At the HISS level, V_Ge near the HfO₂/Ge(001) interface (0.5 Å into the Ge from interface 1, the upper (001) face of Ge against HfO2, at a site bonded to 2 Ge + 2 O) (remark: one site in one model; one charge is only metastable; includes a wider rearrangement of the stack; not converged with the cell's size; the same calculation in HSE06 missed its lab check) shows a -1/-2 CTL with respect to the VBM of Ge of 1.88 eV, a -1/-4 CTL with respect to the VBM of Ge of 1.42 eV, a -2/-3 CTL with respect to the VBM of Ge of 1.09 eV and a -3/-4 CTL with respect to the VBM of Ge of 1.29 eV.
At the r2SCAN level, O vacancy close to the Ge(001)/GeO₂ interface (2.7 Å deep in the a-GeO₂ layer measured from interface 1, bonded to 2 Ge) (remark: one site in one model; one charge is only metastable; includes a wider rearrangement of the stack; the carrier is trapped on other atoms nearby; its rebonding leaves an atom further out short of a bond; a charge may be bound only by the small cell; the same calculation in HSE06 missed its lab check) shows a 0/-1 CTL with respect to the VBM of Ge of 0.71 eV.